First-principles data

Q: What does PBEsol give for the (110) surface of indium aluminum nitride (InAlN$_{2}$) in I$\bar{4}$2d (film 8.3 angstroms in thickness)?
A: The ionization potential is 5.30 eV.

Q: What does PBEsol give for the (010) surface of barium tin sulfide (BaSnS$_{2}$) in P2$_{1}$/c (film 18.1 angstroms in thickness)?
A: The ionization potential is 3.73 eV.

Task: estimate the HSE06@PBE result for a freestanding sheet of Sn$_{2}$HfS$_{5}$Se in Cm (1 layer thick).
Answer: ionization potential 6.66 eV

Task: estimate the r2SCAN result for the (100) surface of tetragonal YOCl in P4/nmm (9.8 Å film).
Answer: ionization potential 6.22 eV

Task: estimate the LAK result for the (111) surface of C in Fd$\bar{3}$m (12.4 Å layer with hydrogen surface passivation).
Answer: ionization potential 3.62 eV

Q: What does PBE+D3(BJ) give for the (010) surface of monoclinic NaOH (film 10.1 angstroms in thickness)?
A: The ionization potential is 4.17 eV.

Q: What does PBE+D3 give for the (11-20) surface of In3PSb2 in P3m1 (9.1 Å film)?
A: The ionization potential is 4.72 eV.

Task: estimate the PBE result for the (11$\bar{2}$0) surface of potassium yttrium fluoride (KYF$_{4}$) in R$\bar{3}$m (film 8.1 angstroms in thickness).
Answer: ionization potential 7.63 eV

Q: What does HSE06 give for a freestanding sheet of tungsten molybdenum sulfide (WMo$_{2}$S$_{6}$)?
A: The ionization potential is 6.23 eV.

Task: estimate the HSE06@PBE result for a freestanding sheet of WSeTe in P$\bar{3}$m1 (1 layer thick) (remark: doubtful).
Answer: ionization potential 5.40 eV

Q: What does PBEsol give for the (11$\bar{2}$0) surface of indium scandium oxide (InScO$_{3}$) in P3m1 (film 8.4 angstroms in thickness)?
A: The ionization potential is 5.93 eV.

Task: estimate the PBE result for a (001) film of InI (about 12 Å thick, with Tl for the outermost In).
Answer: ionization potential 4.96 eV

Task: estimate the PBE0@PBE result for the (001) surface of alpha-cristobalite SiO2 in P41212 (8.9 Å film).
Answer: ionization potential 9.81 eV
As measured, SiO2 (amorphous) has an ionisation energy of 9.4 eV.

Task: estimate the PBEsol result for the (010) surface of HfSiO4 in Cmmm (13.1 Å film).
Answer: ionization potential 7.19 eV

Q: What does RPBE give for the (11$\bar{2}$0) surface of tin germanide (SnGe$_{3}$) in R3m (6.4 Å layer with hydrogen surface passivation)?
A: The ionization potential is 4.60 eV.

Task: estimate the HSE06 result for a two-dimensional (2D) nanosheet of monoclinic ordered Sb₂S₀.₅Se₀.₅Te₂ in C2/m (2L).
Answer: ionization potential 4.93 eV

Task: estimate the HSE03 result for a freestanding sheet of BiSnSbTe$_{4}$ in R3m (1 layer thick) (remark: doubtful).
Answer: ionization potential 5.18 eV

Q: What does PBEsol0 give for a freestanding sheet of GeBi$_{2}$Te$_{4}$ in R3m (1 layer thick) (remark: doubtful)?
A: The ionization potential is 6.01 eV.

Task: estimate the PBEsol result for the (010) surface of monoclinic HfO2 in P21/c (5.2 Å film).
Answer: ionization potential 3.87 eV

Task: estimate the r2SCAN+D3(BJ) result for the (311) surface of antifluorite Li2Te in Fm-3m (11.8 Å film).
Answer: ionization potential 4.83 eV

Task: estimate the PBEsol result for the (110) surface of Pb$_{2}$TeSe in Pmc2$_{1}$ (film 9.6 angstroms in thickness).
Answer: ionization potential 4.47 eV

Task: estimate the PBEsol result for the (010) surface of TaNbO5 in P21/m (7.7 Å film).
Answer: ionization potential 6.51 eV

Task: estimate the r2SCAN result for the (100) surface of orthorhombic Cu$_{2}$GeSe$_{3}$ (film 10.1 angstroms in thickness).
Answer: ionization potential 5.14 eV

Q: What does PBE give for the (010) surface of AlIn$_{2}$PSb$_{2}$ in Imm2 (film 8.8 angstroms in thickness)?
A: The ionization potential is 4.51 eV.